Computed values

Q³ α-cristobalite SiO2(101) surface (4.9 SiOH nm⁻²), band of the rock of CH3 bonded to N (the 3rd highest in wavenumber of 3 such; 4 modes per cell) at the reacting site before the step O-Hf(C5H5)(NMe2)2* → O-HfH(C5H5)(NMe2)* + MeN=CH2 (earlier: HfCp(NMe2)3 binds at O-H and loses NMe2 as HNMe2), cell area 1.6 nm² by PBEsol (remark: not checked against measurements; rough, from few k-points) => infrared intensity (per cell, summed over both in-plane directions) 25 km/mol
Si(111), with one H on each top Si atom, band of the N-C stretch of CH2 bonded to C and N (mixed with the N-C stretch of CH3 bonded to N; skeletal bend at Hf bonded to three N and Si; 3 modes per cell) at the reacting site after the step Si-H* + Hf(NEtMe)4 → Si-Hf(NEtMe)3* + HNEtMe, 1.2 nm² cell by PBEsol (remark: not checked against measurements; the product may have lower forms; rough, from few k-points) => infrared intensity (per cell, summed over both in-plane directions) 86 km/mol